{"formula": "Ga4Al2P3Sb3", "sg": "Pm", "case": "neutral Ga-on-Sb antisite (next to 1 Al and 3 Ga), 24-atom cell, from the pure elements", "xc": "PBEsol+D4", "remark": "doubtful", "energy of formation [eV]": 0.75}
{"formula": "Ca3Pt7Al2", "sg": "C2/m", "case": "neutral vacant platinum site (7-fold site), 36-site supercell, all Δμ = 0 relative to the elemental phases", "xc": "PBEsol", "energy of formation [eV]": 2.36}
{"formula": "InAlPSb", "sg": "Pmc21", "case": "neutral vacant indium site, 32-site supercell, all Δμ = 0 relative to the elemental phases", "xc": "r²SCAN", "remark": "doubtful", "energy of formation [eV]": 2.45}
{"formula": "Sr2CuSi", "sg": "R3m", "case": "neutral vacant silicon site, 28-site supercell, all Δμ = 0 relative to the elemental phases", "xc": "PBEsol", "energy of formation [eV]": 1.99}